Simulation summary

When Rb$_2$O in P-3m1, No. 164 is calculated with hybrid DFT (HSE06) (remark: doubtful: it includes the strain energy of another functional's geometry), the energy per atom referenced to the Fm-3m structure is 22.30 meV/atom.
We ran DFT (PBEsol) on Cs$_3$RbAu$_2$AsP in Pm, No. 6 (remark: doubtful) and found that its static dielectric constant κ is 14.